DFT results

| Compound | Theory | Remark | 0 K bond dissociation energy [eV] |
|---|---|---|---|
| the gas-phase dissociation MoCl5(NHtBu) → MoCl4(NHtBu) + Cl | B2GP-PLYP-D3(BJ)//ωB97X-D3(BJ) | not checked against measurements; the neutral has a lower form | 1.61 |